crystal, symmetry, case, theory, remark, formation energy with Fermi level at valence band top (charge +1) [eV], formation energy with Fermi level at valence band top (charge -1) [eV], formation energy with Fermi level in mid gap [eV]
cristobalite-like germanium diselenide, "I-42d, no. 122", "Al substituting for Ge, at the chemical-potential limit giving the lowest formation energy, Δμ(Al) = -2.48 eV, Δμ(Ge) = -0.9 eV (elemental references)", r2SCAN+rVV10 with HSE06 band edges, not checked against measurements, 0.89, 1.24, 0.06